Q: What does hybrid DFT (HSE06) give for the copper lead telluride Cu2PbTe3 (space group Imm2)?
A: The density of states within about 0.2 eV of the Fermi level is 0.107 states/eV per atom.